Computed values

Np2SO (#123)
functional: HSE06
remark: doubtful: it includes the strain energy of another functional's geometry
excess enthalpy over a mechanical mixture of Fm-3m NpS and Fm-3m NpO: 137.3 meV per atom